formula; space group; method; remark; mixing enthalpy with respect to Amm2 Al3BSb4 and Amm2 Al3BAs4 [meV atom⁻¹]
Al3BSb2As2; Amm2; HSE06 hybrid DFT; doubtful: it includes the strain energy of another functional's geometry; 44.85